{"formula": "Sr₂AgPdNi₄Au₄", "sg": "C2", "xc": "r²SCAN", "formation energy [eV/atom]": -0.2}
{"formula": "La₃Zn₈In₃", "sg": "C2/m", "case": "Cd(In) (8-fold site), 1 of 6 replaced", "xc": "r2SCAN+SOC", "remark": "doubtful: it includes the strain energy of another functional's geometry", "substitution energy [eV]": 0.2}
{"formula": "Ti₃Mo₂Co", "sg": "P4/mmm", "xc": "r²SCAN", "density of states within about 0.2 eV of the Fermi level [states/eV per atom]": 1.019, "spin polarisation near the Fermi level [%]": 3.58, "largest spin moment on one atom [μB]": 1.248}
{"formula": "Fe2Ir", "sg": "C2/m", "case": "(100) surface, 8.3 Å film", "xc": "r²SCAN", "density of states within about 0.2 eV of the Fermi level [states/eV per atom]": 0.710, "spin polarisation near the Fermi level [%]": -33.51, "largest spin moment on one atom [μB]": 3.179}
{"formula": "RbK2LaBr6", "sg": "R3", "case": "Ba substituting for La, 1 in 4", "xc": "TASK", "net spin moment of the cell [μB]": 1, "largest spin moment on one atom [μB]": 0.166}
{"formula": "Co4NiCu", "sg": "P3m1", "xc": "MACE-MPA-0 (machine-learned potential)", "remark": "without LO-TO splitting", "highest zone-center phonon frequency [cm-1]": 256}
{"formula": "Au₂InSn", "case": "thin (100)-oriented layer, ~8 Å slab cut parallel to {11-20} of the hexagonal parent structure, with Bi occupying the outermost In sites", "xc": "LDA", "density of states within about 0.2 eV of the Fermi level [states/eV per atom]": 0.397}
{"formula": "AgZnGaTe3", "sg": "Cm", "case": "(010) surface, 10.8 Å film", "xc": "PBEsol+D3(BJ)", "electron affinity [eV]": 3.9}
{"formula": "NbVCu₂Ge₄", "sg": "P4mm", "case": "neutral Hᵢ, 32-atom supercell, referenced to the pure elements", "xc": "PBEsol", "formation energy [eV]": 0.6}
{"formula": "Eu₂PBr", "sg": "R3̄m", "case": "(101̄0) slab, film thickness 3.6 Å", "xc": "HSE06", "computed band gap [eV]": 0.0}
{"formula": "HgZn₂S₃", "sg": "P2₁", "case": "(110) slab, film thickness 11.4 Å", "xc": "r2SCAN+D3(BJ)", "computed band gap [eV]": 2.0}
{"formula": "Pt", "case": "thin (101̄0)-oriented layer, with a thickness of about 10 Å", "xc": "LDA", "computed band gap [eV]": 0.0}
{"formula": "MnCo₅Ni₄", "sg": "Pmmm", "xc": "r²SCAN", "computed band gap [eV]": 0.0}
{"formula": "MgMnAu2", "case": "(110) film, about 9 Å thick, with Zn for the outermost Mg", "xc": "r²SCAN", "net magnetic moment [μB/atom]": 1.1}
{"formula": "Sr₃Nb₂O₇", "sg": "I4/mmm", "xc": "LDA", "density of states within about 0.4 eV of the Fermi level [states/eV per atom]": 0.229}
{"formula": "YScRuAg", "sg": "P4mm", "xc": "PET-OMat-S (machine-learned potential)", "remark": "without LO-TO splitting", "highest zone-center phonon frequency [cm-1]": 254}